Calculated properties

Compound; Space group; System; Theory; Remark; Result
wet-etch step in which aqueous H₂F₃⁻ breaks the Si-N bond of the SiCN cluster model Si(CH₃)(OH)₂-NHSiH₃; -; 3 added explicit waters, c(etchant) = 1 mol/L, along the associative path; r2SCAN-D4/SMD//B3LYP-D4; "this method missed its lab check; the change with temperature is unreliable; ωB97M-V's Si-N barriers are far below those from measured etch rates"; log10 of the Eyring rate per bond in s⁻¹ (80 °C, 1 mol/L of etchant) 3.8
gaseous Ga(NMe2)2; -; name: bis(dimethylamido)gallium; G0W0@ωB97X-D3(BJ)//ωB97X-D3(BJ); not checked against measurements; "binding energy of occupied level 7 (counted from the highest, with levels of like energy grouped) 12.9 eV; binding energy of occupied level 8 (counted from the highest, with levels of like energy grouped) 13.1 eV; binding energy of occupied level 9 (counted from the highest, with levels of like energy grouped) 13.7 eV; binding energy of occupied level 10 (counted from the highest, with levels of like energy grouped) 14.8 eV; binding energy of occupied level 11 (counted from the highest, with levels of like energy grouped) 15.3 eV; binding energy of occupied level 12 (counted from the highest, with levels of like energy grouped) 15.5 eV"
H₁₂Si₁₀₈ model of a-Si:H with 10% H; -; reaction Si-Si + HBr → Si-Br + H-Si of one molecule with one Si-Si bond, one scissile bond of 2.43 Å, chosen for a low-energy TS, Si under attack linked to 4 Si, leaving-group Si linked to 4 Si at 94°, 104° and 126° to the scissile bond; r2SCAN on r2SCAN+rVV10 geometries; "barely checked against measurements; a learned potential made the glass; some cells of the glass have a lower form; probably about 0.2 eV too low, to judge by coupled cluster on molecules"; transition-state energy (relative to the free gas and the empty glass) 0.30 eV
cubic Y2O3; Ia-3; Ni on Y's site, on the Y site with 6 O neighbours at a mean 2.28 Å, net spin 2 μB at charge -1 and 1 μB at charge -2, in a metastable form at charge -1; r2SCAN + one-dimensional multiphonon theory with HSE06 coupling; "one vibration describes it poorly; such values missed their lab check badly, and real capture can be far faster"; direct multiphonon capture cross-section at 300 K (electron capture at charge -1) 2.1e-18 cm²
bare ruthenium (0001) substrate; -; "band of the Ru-C stretch of CH bonded to two C and Ru (mixed with the skeletal bend at CH bonded to two C and Ru; the higher in wavenumber of 2 such; one mode per cell) at the reacting site after the step RuCp2 → Ru(C5H5)* + C5H5*, supercell cross-section 1.0 nm²"; PBEsol; the product may have lower forms; mean length of the stretching bonds 2.142 Å
reaction 4 ZrCpCl3(g) + 6 H2(g) + 2 SiH4(g) → ZrSi2(s) + 3 ZrCl4(g) + 10 C2H4(g); -; -; r2SCAN+rVV10//rev-vdW-DF2; this method missed its lab check, putting depositions too far uphill; "electronic reaction energy 3.25 eV; reaction free energy with each gas at 1 bar (200 °C) 2.58 eV; reaction free energy with each gas at 1 bar (300 °C) 2.20 eV; reaction free energy with each gas at 1 bar (400 °C) 1.86 eV"
(101) surface of α-cristobalite SiO₂ with 4.9 Q³ silanols/nm²; -; "band of the Si-O stretch of OH bonded to Si (mixed with the bend of OH bonded to Si; motion of the slab's own bonds; 5 modes per cell) at the reacting site before the step O-SiMe3* + SiCl4 → O-SiCl3* + SiMe3Cl (earlier: SiMe3(NMe2) binds at O-H and loses NMe2 as HNMe2), supercell cross-section 1.6 nm²"; HSE06-D3(BJ); not checked against measurements; infrared intensity (per cell, field normal to the surface) 450 km/mol
thermal cobaltocene/(CH₃)₃CNH₂ process depositing Co on Co(0001); -; doses: 10 Pa for 2 s then 100 Pa for 10 s, with 5 s purges; a mean-field microkinetic model on optB88-vdW//rev-vdW-DF2 (worse than guessing on published processes); "this model missed its lab check; the model has no sink for the precursor's carbon, so any that stays limits growth; saturation is unsure, as dense layers rebuild the surface; no growth of Co, with solid C favoured; that may be false, as this functional puts deposition too far uphill"; "net Co growth per cycle (100 °C) 0.00 atoms/nm²; net Co growth per cycle (200 °C) 0.00 atoms/nm²; net Co growth per cycle (300 °C) 0.00 atoms/nm²; net Co growth per cycle (400 °C) 0.00 atoms/nm²"
InN (space group P63mc) doped with 2.0×10²¹ cm⁻³ Te (6.25% of the N sublattice); -; neutral dopants in a periodic supercell, undoped r2SCAN lattice parameters, without SOC; TASK on r2SCAN geometries; the same calculation in HSE06 missed its lab check; "rise of the absorption edge (undoped host with as many electrons in rigid bands) 2.334 eV; optical effective mass (undoped host with as many electrons in rigid bands) 0.525 m_e; unscreened plasma energy (undoped host with as many electrons in rigid bands) 2.30 eV"
cubic TiC; Fm3̄m, cubic; argon trapped by the titanium vacancy, Ar surrounded by 5 Ti and 9 C, with matrix C pushed off the regular sites; r2SCAN+rVV10 on rescaled r2SCAN geometries; "not checked against measurements; the lowest interstitial has a host atom off its site, which may take a high barrier to reach; the lone vacancy reconstructs, with host C displaced off the lattice sites"; "binding energy of interstitial Ar to the vacancy (positive if they attract, without zero-point energy) 4.83 eV; binding energy of interstitial Ar to the vacancy (positive if they attract, with zero-point energy from r2SCAN) 4.84 eV"
monoclinic HfO₂; P2₁/c, monoclinic; N-Zr pair (N(O)–Zr(Hf)), charge 0, spin 1/2, on the O site with 3 Hf at a mean 2.08 Å, about C1 symmetry, nucleus: O with 1 Zr at 2.04 Å and 2 Hf at 2.05 to 2.15 Å, 2.79 Å from the atom with the most spin; DD-PBE0 on HSE06 geometries; "this charge is never the stable one; the sign means little, as η is near 1"; quadrupole coupling eQVzz/h of ¹⁷O 0.83 MHz
reaction Al(CH3CH(CH2)CH3)(acac)* → Al(acac)* + CH3CH(CH2)CH3* on Al-terminated NiAl(100); -; acac: acetylacetonate; optB88-vdW//rev-vdW-DF2; this method puts whole depositions too far uphill; reaction energy (each species adsorbed separately) 0.52 eV